With r2SCAN, we obtain for tetragonal Ca5Sn3O (space group I4/mcm, #140) a volumetric mass density of 3.76 g/cm^3, an energy above the convex hull of competing phases of 85 meV per atom, a cohesion energy of 3.81 eV per atom and a N(E_F) of 0.44 per eV per atom. Calculations on 2H-barium nickelate with r2SCAN yield a volumetric mass density of 6.13 g/cm^3, an energy above the convex hull of competing phases of -106 meV per atom and a cohesion energy of 5.00 eV per atom. Calculations on monoclinic La2Cu7Ga3 (space group P2/m, #10) with r2SCAN yield a volumetric mass density of 7.89 g/cm^3, an energy above the convex hull of competing phases of 15 meV per atom, a cohesion energy of 3.97 eV per atom and a N(E_F) of 0.43 per eV per atom. Calculations on triclinic Ba8Sr7Bi8PdIn8O48 (space group P1, #1) with B3LYP yield a volumetric mass density of 7.11 g/cm^3 and an energy above the convex hull of competing phases of 33 meV per atom. Calculations on rhombohedral cadmium chloride (space group R-3m, #166) (spin-unpolarized) with r2SCAN+rVV10 yield a volumetric mass density of 4.11 g/cm^3 and a cohesion energy of 2.75 eV per atom. Experimentally, CdCl2 (R-3m) has a density of 4.05 g/cm³ (298 K) and a cohesive energy of 2.57 eV per atom (heats of formation). Calculations on hexagonal Ni3Ge (space group P6_3/mmc, #194) with r2SCAN yield a volumetric mass density of 9.36 g/cm^3, an energy above the convex hull of competing phases of 34 meV per atom, a cohesion energy of 4.67 eV per atom and a N(E_F) of 0.52 per eV per atom. Calculations on Rh7Al (space group Fm-3m) with r2SCAN yield a volumetric mass density of 11.35 g/cm^3, an energy above the convex hull of competing phases of 8 meV per atom, a cohesion energy of 5.49 eV per atom and a N(E_F) of 0.88 per eV per atom. With r2SCAN, we obtain for rhombohedral MgAu (space group R3m, #160) (spin-unpolarized) a volumetric mass density of 10.26 g/cm^3, a cohesion energy of 3.15 eV per atom and a N(E_F) of 0.275 per eV per atom. With r2SCAN, we obtain for cubic Sc3AgN (space group Pm-3m, #221) a volumetric mass density of 4.93 g/cm^3, an energy above the convex hull of competing phases of 26 meV per atom, a cohesion energy of 4.94 eV per atom and a N(E_F) of 0.69 per eV per atom. Calculations on Mg3BN3 (space group P4/mmm) with r2SCAN yield a volumetric mass density of 2.81 g/cm^3, an energy above the convex hull of competing phases of 63 meV per atom and a cohesion energy of 4.66 eV per atom. Experiment gives Mg3BN3 (hexagonal, Mg3BN3(I), low-pressure phase, P63/mmc) a density of 2.4 g/cm³ (calculated from lattice parameters). With r2SCAN+rVV10, we obtain for orthorhombic BaZn2O3 (space group Cmc2_1, #36) a volumetric mass density of 5.93 g/cm^3, an energy above the convex hull of competing phases of 6 meV per atom and a cohesion energy of 4.42 eV per atom. Calculations on Ba2Ir2O7 (space group Imm2) with r2SCAN yield a volumetric mass density of 8.42 g/cm^3, an energy above the convex hull of competing phases of 219 meV per atom, a cohesion energy of 5.00 eV per atom and a N(E_F) of 0.56 per eV per atom.